{"compound": "Cr2Ni13", "space_group": "P-1", "system": "neutral Ni vacancy (site 7 of 7), 30-atom cell", "method": "r2SCAN+rVV10", "density of electronic states g(E) within roughly 0.4 eV on either side of the Fermi level [states/eV per atom]": 1.216, "degree of spin polarisation around E_F [%]": -18.24, "net μ_spin per cell [μB]": 23.34, "largest local magnetic moment (spin contribution) [μB]": 2.486}
{"compound": "SnAs", "space_group": "I4mm", "method": "HSE", "density of electronic states g(E) within roughly 0.4 eV on either side of the Fermi level [states/eV per atom]": 0.239}
{"compound": "Au₅Pd₅Sr₂", "space_group": "Pmmm", "system": "In replacing Au (12-fold site), 1 of 10 replaced", "method": "MS-B86bl", "density of electronic states g(E) within roughly 0.4 eV on either side of the Fermi level [states/eV per atom]": 0.426}
{"compound": "V₃C₂Si", "space_group": "P6₃/mmc", "method": "mBEEF", "density of electronic states g(E) within roughly 0.4 eV on either side of the Fermi level [states/eV per atom]": 0.667}